First-principles data

4H-silicon carbide [P6$_{3}$mc, No. 186], vacancy–S defect pair (VSi–SC), 4H polytype, charge 0, spin 1, on the hexagonal site of C and the hexagonal site of Si, about Cs symmetry, nucleus: Si with 4 C at 1.83 to 1.91 Å, 1.83 Å from the atom with the most spin, mean of 2 alike, the lower in isotropic coupling's size of 2 such
functional: DD-PBE0 on HSE06 geometries
remark: the isotropic part lacks core polarization
isotropic ²⁹Si hyperfine coupling a: 10.9 MHz
axial ²⁹Si hyperfine coupling b (A∥ = a + 2b): -0.44 MHz

silicon-I, Te–Sn defect pair (TeSi–SnSi), charge +1, spin 1/2, about C3v symmetry, nucleus: Si with 4 Si at 2.35 to 2.36 Å, 4.47 Å from the atom with the most spin, mean of 3 alike
functional: DFT-HSE06
remark: probably depends on the cell's size; the isotropic part lacks core polarization
isotropic ²⁹Si hyperfine coupling a: -17.1 MHz
axial ²⁹Si hyperfine coupling b (A∥ = a + 2b): 0.10 MHz